Calculated properties

r²SCAN+rVV10 gives the band of the Si-H stretch of SiH bonded to two Ge and Si (one mode per cell) at the reacting site after the step SiH2* → SiH* + H* (bridging neighbouring atoms of two dimers in one row (Ge and Ge)) on otherwise unpassivated Si(001)-2×1 surface (2.4 nm² surface cell) (remark: the product may have lower forms) an average length of the bonds undergoing the stretching vibration of 1.505 Å and a Cartesian force constant of the bonded pair projected onto the bond axis of 15.3 eV/Å².
r²SCAN+rVV10 gives the band of the symmetric Hf-N stretch of N bonded to two C and Hf (mixed with the rock of CH3 bonded to N; symmetric N-C stretch of CH3 bonded to N; one mode per cell) at the reacting site after the step Zn-O-H* + Hf(NMe2)4 → Zn-O-Hf(NMe2)3* + HNMe2 (earlier: ZnMe2 binds at O-H and loses Me as CH4, then H2O replaces the grafted group's Me with OH, releasing CH4) on (101) surface of α-cristobalite SiO2 with 4.9 Q³ silanols/nm² (1.6 nm² surface cell) (remark: the product may have lower forms) an average length of the bonds undergoing the stretching vibration of 2.035 Å, a Cartesian force constant of the bonded pair projected onto the bond axis of 18.7 eV/Å² and a contribution of the assigned motion to the band of 44 %.
rev-vdW-DF2 gives the band of the antisymmetric N-H stretch of weakly hydrogen-bonded NH2 bonded to Si (6 modes per cell) at the reacting site before the step N-H* + HfBr4 → N-HfBr3* + HBr on β-Si3N4(0001) with 6.0 NH2/nm² and 6.0 NH/nm² (1.5 nm² surface cell) an average length of the bonds undergoing the stretching vibration of 1.021 Å.
r²SCAN+rVV10 gives the band of the Ga-O stretch of OH bonded to Ga (the lower in wavenumber of 2 such; one mode per cell) at the reacting site before the step O-H* + SiMe3(NMe2) → O-SiMe3* + HNMe2 on a-InGaZnO4 with 6.9 surface OH sites per nm² (1.2 nm² surface cell) (remark: one small patch, and a learned potential made the glass) an average length of the bonds undergoing the stretching vibration of 1.824 Å and a Cartesian force constant of the bonded pair projected onto the bond axis of 16.5 eV/Å².